Crystal & Space group & Functional & Remark & Formation energy from the elements [eV atom⁻¹] \\
\hline
Ni7Ga & I4/mmm & hybrid DFT (HSE06) & doubtful & -0.19 \\